Simulation summary

orthorhombic V₁₂Al₃As (Pmmm, orthorhombic) was studied in DFT (r2SCAN), where its mean atoms-in-molecules (AIM) charge on V equals 0.23 e, its mean atoms-in-molecules (AIM) charge on Al equals -0.41 e and its mean atoms-in-molecules (AIM) charge on As equals -1.51 e.

Within r²SCAN+rVV10, monoclinic C₉H₁₄BrN (P2₁, monoclinic) is found to have a mean atoms-in-molecules (AIM) charge on C of 0.00 e, a mean atoms-in-molecules (AIM) charge on H of 0.13 e, a mean atoms-in-molecules (AIM) charge on N of -1.14 e and a mean atoms-in-molecules (AIM) charge on Br of -0.75 e.

monoclinic Tl₂MnNpTe₄ (P2/m, monoclinic) was studied in r²SCAN+rVV10, where its mean atoms-in-molecules (AIM) charge on Tl equals 0.47 e, its mean atoms-in-molecules (AIM) charge on Mn equals 1.02 e, its mean atoms-in-molecules (AIM) charge on Np equals 1.66 e and its mean atoms-in-molecules (AIM) charge on Te equals -0.90 e.

Within DFT (r2SCAN), orthorhombic MnFeAl₂ (Pmmm, orthorhombic) is found to have a mean atoms-in-molecules (AIM) charge on Mn of -0.54 e, a mean atoms-in-molecules (AIM) charge on Fe of -1.54 e and a mean atoms-in-molecules (AIM) charge on Al of 1.04 e.

hexagonal perovskite rubidium nickel chloride was studied in r²SCAN+U, where its mean atoms-in-molecules (AIM) charge on Rb equals 0.89 e, its mean atoms-in-molecules (AIM) charge on Ni equals 1.16 e and its mean atoms-in-molecules (AIM) charge on Cl equals -0.69 e.

monoclinic Sr₂LaPaP₄ (P2/m, monoclinic) was studied in r²SCAN+rVV10, where its mean atoms-in-molecules (AIM) charge on Sr equals 1.44 e, its mean atoms-in-molecules (AIM) charge on La equals 1.70 e, its mean atoms-in-molecules (AIM) charge on Pa equals 2.02 e and its mean atoms-in-molecules (AIM) charge on P equals -1.65 e.

hexagonal RhGa₂Al₆ (P6̄2m, hexagonal) was studied in DFT (r2SCAN), where its mean atoms-in-molecules (AIM) charge on Rh equals -4.31 e, its mean atoms-in-molecules (AIM) charge on Ga equals -1.87 e and its mean atoms-in-molecules (AIM) charge on Al equals 1.34 e.

tetragonal Sr₂Mg₄Zn₃Al (P4̄m2, tetragonal) was studied in DFT (r2SCAN), where its mean atoms-in-molecules (AIM) charge on Sr equals 1.32 e, its mean atoms-in-molecules (AIM) charge on Mg equals 1.20 e, its mean atoms-in-molecules (AIM) charge on Zn equals -1.98 e and its mean atoms-in-molecules (AIM) charge on Al equals -1.50 e.